Calculated properties

BaSr$_3$In$_3$ intermetallic in R$\bar{3}$m, rhombohedral | r2SCAN | first-neighbor distance r(Sr–In) 3.53 angstrom | first-neighbor distance r(Ba–In) 3.56 angstrom
MgZrNiRh intermetallic in F$\bar{4}$3m, cubic | r2SCAN | first-neighbor distance r(Mg–Rh) 2.73 angstrom | first-neighbor distance r(Zr–Ni) 2.73 angstrom
Pd$_3$AuBi intermetallic in P2$_1$/m, monoclinic | r2SCAN | first-neighbor distance r(Pd–Au) 2.79 angstrom | first-neighbor distance r(Pd–Bi) 2.86 angstrom
Tl2CdMnCl6 in R-3 | r2SCAN+U+rVV10 | first-neighbor distance r(Mn–Cl) 2.51 angstrom | first-neighbor distance r(Cd–Cl) 2.60 angstrom | first-neighbor distance r(Tl–Cl) 3.19 angstrom
La2YCu2Al7 in R-3m | r2SCAN | first-neighbor distance r(Cu–Al) 2.50 angstrom | Al–Al nearest-neighbor distance 2.75 angstrom | first-neighbor distance r(Y–Cu) 3.22 angstrom | first-neighbor distance r(La–Al) 3.28 angstrom
KFeVS3 in P21/m | r2SCAN | first-neighbor distance r(Fe–S) 2.19 angstrom | first-neighbor distance r(V–S) 2.46 angstrom | first-neighbor distance r(K–S) 3.11 angstrom
C$_{32}$H$_{28}$Cl$_4$CuN$_6$O$_2$ in P$\bar{1}$, triclinic | r2SCAN+rVV10 | first-neighbor distance r(N–Cu) 1.96 angstrom | first-neighbor distance r(Cu–Cl) 2.28 angstrom
V$_2$MnCo$_3$Ga$_2$ intermetallic in Pn$\bar{3}$m, cubic | r2SCAN | first-neighbor distance r(Mn–Ga) 2.49 angstrom | first-neighbor distance r(V–Co) 2.49 angstrom | first-neighbor distance r(V–Mn) 2.49 angstrom
calcium zirconium tantalum nitride Ca$_3$Zr$_2$TaN$_6$ in C2/m, monoclinic | r2SCAN | first-neighbor distance r(Ta–N) 2.17 angstrom | first-neighbor distance r(Zr–N) 2.25 angstrom | first-neighbor distance r(Ca–N) 2.44 angstrom
AgMgPdF6 in C2/c | r2SCAN | first-neighbor distance r(Mg–F) 1.95 angstrom | first-neighbor distance r(Pd–F) 1.98 angstrom | first-neighbor distance r(Ag–F) 2.30 angstrom
Dy$_4$FeGa$_{12}$ intermetallic in Im$\bar{3}$m, cubic | r2SCAN | first-neighbor distance r(Fe–Ga) 2.47 angstrom | Ga–Ga nearest-neighbor distance 2.79 angstrom | first-neighbor distance r(Dy–Ga) 3.01 angstrom
Heusler Rh$_2$HfAl | r2SCAN | first-neighbor distance r(Rh–Al) 2.71 angstrom | first-neighbor distance r(Rh–Hf) 2.71 angstrom